Calculated properties

With RPBE ΔSCF on r2SCAN+rVV10 geometries, we obtain for a surface Ta atom (bonded to 5 N, and to F of the adsorbate; 0.7 Å below the adsorbate-free surface's top heavy atom; one of 3 alike) beside reacted MoF6 (split into F5Mo (on N and Ta) and F (on Ta)) on clean c-TaN(100) with a distorted structure (adsorption density 0.65 nm⁻²) (remark: its lab check passed, but had no case like this; the thin slab distorts; the surface is metastable, as it has a lower form; the slab is probably too thin, so it may be 0.4 eV off; other products may be lower) a Ta 4f7/2 chemical shift referenced to the substrate's own Ta 4f7/2 line of 0.05 eV.